Simulation summary

rev-vdW-DF2 predicts that MoPt2 in I4/mmm has a formation energy of -0.2 eV/atom.

PET-MAD-S 1.6+D3(BJ) (machine-learned potential) gives H in P6_3/mmc, hexagonal (at 4 GPa) (remark: without LO-TO splitting) a highest zone-center phonon of 4559 cm-1.

LDA (VWN) gives Cu3Al in I4/mmm a calculated band gap of 0.0 eV.

r²SCAN gives Hf2 Mo1 N4 Ti1 in P2/m, monoclinic a density of 10.76 g/cm³, a mean distance to the nearest neighbour of 2.185 Å, a lattice constant a of 5.320 Å, a lattice constant b of 3.141 Å, a lattice constant c of 5.467 Å and a β of the conventional cell of 109.9 °.

HSE predicts that O4 Sc1 Sr2 in I4/mmm, tetragonal has a shear modulus (Hill average) of 53.22 GPa, a Young's modulus (Hill average) of 137.4 GPa, an elastic constant C11 of 199.8 GPa, an elastic constant C12 of 55.36 GPa, an elastic constant C13 of 61.46 GPa and an elastic constant C33 of 231.8 GPa.

HISS gives Au1 Lu1 Pt1 Rh1 in Pmmm, orthorhombic a density of states within about 0.2 eV of the Fermi level of 0.423 states/eV per atom, a mean Fermi velocity of 5.762 10⁵ m/s, a shear modulus (Hill average) of 79.49 GPa, a Young's modulus (Hill average) of 207.0 GPa, a Poisson's ratio (Hill average) of 0.302 and a longitudinal speed of sound in a polycrystal of 4.114 km/s.

DD-r2SCANH+SOC gives GaCl3 in P-1 (at 3 GPa) a calculated smallest direct gap of 6.655 eV.

LDA gives Mg2CdHgZnTe5 in Cm a volume of 32 Å³/atom.